Q: What does r²SCAN give for intermetallic Ni<sub>5</sub>Zn<sub>3</sub>Ga<sub>2</sub> (R-3m, No. 166)?
A: The shear modulus is 37 GPa and the E is 105 GPa.